Computed values

Al5P2Sb3 (Imm2); PET-OMat-S (machine-learned potential); E_f: -0.30 eV/atom
PbZnO2 (No. 99); LDA (remark: doubtful: it includes the strain energy of another functional's geometry); E_f: -1.28 eV/atom